Q: What does DFT (PBEsol) give for the PbSSeSn(0 1 0) surface in No. 8 (18.8 Å thick layer)?
A: The CBM depth below vacuum is 3.92 eV.

Task: estimate the HISS result for Cd2Zn3S2Te3 in R3m.
Answer: theoretical band gap Eg 1.26 eV

Q: What does HSE06+D3(BJ) give for a two-dimensional crystal of niobium oxydibromide in No. 2 (1L)?
A: The VBM depth below vacuum is 6.42 eV.

Q: What does DFT (PBEsol) give for Ca3O16S2Te3Zr3 in No. 1 (near pair)?
A: The energy change ΔE on forming the pair from isolated defects is 0.229 eV.

Task: estimate the r2SCAN meta-GGA result for InLaSe3Zn in No. 11.
Answer: mean atomic volume 30.6 A^3/atom

Task: estimate the MACE-MPA-0 (machine-learned potential) result for a neutral sulfur vacancy (site 7 of 7) in MoNb3S7Se in No. 160 (36-site supercell, all Δμ = 0 relative to the elemental phases) (remark: doubtful: it includes the strain energy of another functional's geometry).
Answer: formation energy 2.33 eV

Task: estimate the SG4 result for the NV2Zn(11-20) surface in No. 166 (8.6 Å thick layer) (remark: doubtful: it includes the strain energy of another functional's geometry).
Answer: specific surface energy 2.57 J/m²

Q: What does HSE06 hybrid DFT give for the Hf2Si2Ta(1 0 0) surface in No. 127 (13.6 Å thick layer)?
A: The theoretical band gap Eg is 0.00 eV.

Task: estimate the r2SCAN meta-GGA result for Cu5V in No. 10.
Answer: magnetization M 0.45 μB per atom

Task: estimate the r2SCAN meta-GGA result for a cobalt substitutional on vanadium (12-fold site) in LaOSe2V in No. 12 (1 in every 6 substituted).
Answer: mean density of states in a window of roughly ±0.4 eV centred on EF 0.289 states/eV per atom, near-EF spin polarization 81.23 %, total spin magnetic moment of the cell 12.5 μ_B and maximum local spin moment 2.503 μ_B

Q: What does DFT (PBEsol) give for the Ca4Mg(1 1 0) surface in No. 114 (14.9 Å thick layer)?
A: The mean density of states in a window of roughly ±0.2 eV centred on EF is 1.277 states/eV per atom.

Q: What does BEEF-vdW give for the Hf4TiZn5(1 0 1) surface in No. 123 (9.5 Å thick layer) (remark: doubtful: it includes the strain energy of another functional's geometry)?
A: The specific surface energy is 1.99 J/m².

Task: estimate the HSE06 hybrid DFT result for a sheet of Mo3S2Se4 (remark: doubtful).
Answer: VBM depth below vacuum 5.67 eV

Q: What does PBEsol+D3(BJ) give for a two-dimensional crystal of Bi2Sb4Se3Te6 in No. 8 (1L)?
A: The theoretical band gap Eg is 0.67 eV.

Q: What does optPBE-vdW give for InZr3 in No. 194 (remark: doubtful: the average over energy may be far from the value at the Fermi level itself, and can even change the other way)?
A: The mean density of states in a window of roughly ±0.4 eV centred on EF is 0.983 states/eV per atom.

Task: estimate the PET-OMAD-S (machine-learned potential) result for a mercury substitutional on zinc in Ag2BaZn2 in No. 139 (1 in every 10 substituted).
Answer: substitution energy -0.38 eV

Q: What does DFT-LDA give for the CaCoSi(1 0 0) surface in No. 129 (9.7 Å thick layer) (remark: doubtful: it includes the strain energy of another functional's geometry)?
A: The specific surface energy is 1.49 J/m².

Q: What does HSE06 hybrid DFT give for the (010) surface of Hf2CoSn in P21/m (3.6 Å film) (remark: doubtful: it includes the strain energy of another functional's geometry)?
A: The specific surface energy is 1.70 J/m².

Q: What does r2SCAN meta-GGA give for the Fe2GaTi3(1 1 0) surface in No. 123 (6.2 Å thick layer)?
A: The work function is 4.47 eV.

Task: estimate the DFT-LDA result for the zirconium(IV) pyrophosphate(0 0 1) surface in No. 58 (8.2 Å thick layer) (remark: doubtful: it includes the strain energy of another functional's geometry).
Answer: specific surface energy 1.37 J/m²

Q: What does HSE06 hybrid DFT give for a neutral germanium vacancy in Ba4GeP in No. 70 (24-site supercell, all Δμ = 0 relative to the elemental phases) (remark: doubtful: it includes the strain energy of another functional's geometry)?
A: The formation energy is 2.33 eV.

Task: estimate the PBEsol+SOC result for the AlFe5Si4(1 0 1) surface in No. 123 (5.4 Å thick layer).
Answer: specific surface energy 3.16 J/m²

Q: What does HSE06 hybrid DFT give for a zinc substitutional on gallium in GaIn2P3 in No. 31 (1 in every 4 substituted)?
A: The theoretical widest gap in the density of states around EF is 1.600 eV and the theoretical ε(lowest unoccupied) − ε(highest occupied) is 0.000 eV.

Q: What does r2SCAN meta-GGA give for neutral indium on the gallium site (site 1 of 2) in AlGa6InN8 in No. 115 (32-site supercell, all Δμ = 0 relative to the elemental phases)?
A: The formation energy is 1.46 eV.